Compound; Case; Functional; Remark; ¹⁷O NMR quadrupolar coupling parameter C_Q [MHz]
amorphous InGaZnO4 of low density (5.24 g/cm³); "O atom (bonded to 3 In and 1 Zn; 2.71 Å from the defect) at an O vacancy (charge 0; the missing O was bonded to 2 In and 2 Zn; nearest metals In at 1.8 Å, In at 2.2 Å, Zn at 2.5 Å and Zn at 2.6 Å)"; LAK on r2SCAN geometries; "such values missed their lab check; a learned potential made the glass"; -1.64
amorphous In-Ga oxide (In:Ga = 3:1); "O atom (bonded to 1 In and 2 Ga; to 2 In and 2 Ga without the defect; 2.94 Å from the defect) at an O vacancy (charge +2; the missing O was bonded to 2 In and 1 Ga; nearest metals In at 2.5 Å, In at 2.6 Å, Ga at 2.9 Å, Ga at 3.1 Å and In at 3.5 Å)"; LAK on r2SCAN geometries; "such values missed their lab check; a learned potential made the glass"; 5.14
amorphous In-Ga-Zn oxide (In:Ga:Zn = 1:3:2); O atom (bonded to 4 Zn at 1.93 to 2.05 Å), defect-free, quenched sample 2; HSE06 on r2SCAN geometries; "such values missed their lab check; a learned potential made the glass"; -2.08